InGaScAl3N6 (Cm) by LAK (remark: doubtful: it includes the strain energy of another functional's geometry) => enthalpy of mixing ΔH_mix from the Cm end members InGaAl4N6 and InGaSc4N6 14.88 meV per atom